Simulation summary

At the r2SCAN+rVV10 level, the etch step (*Ge)2(*SiH)SiF + HF(g) → (*Ge)(*SiH)SiF2 + *GeH (HF breaking the Si-Ge back bond; Ge in place of two of the site's Si neighbours) on H-terminated Si(100)-(2×1), one H per dimer atom (surface area of 1.18 nm² per cell) shows a r(Si-F) at the TS, bond formed of 1.94 Å, a r(Ge-H) at the TS, bond formed of 1.94 Å, a fluorine-hydrogen distance in the transition-state geometry, for the bond that breaks of 1.06 Å, a silicon-germanium distance in the transition-state geometry, for the bond that breaks of 2.80 Å and a lower bound on the imaginary frequency of the first-order saddle point of 413 cm⁻¹.